First-principles data

SnSiGe₂ in P4̄m2, #115, (001) in-plane biaxial strain of -1.5%
functional: PBEsol on HSE06 bands + spin-orbit coupling
remark: doubtful
direction-averaged hole drift mobility at 300 K: 3906 cm2/V·s
component of the hole mobility tensor normal to the strained plane at 300 K: 3715 cm2/V·s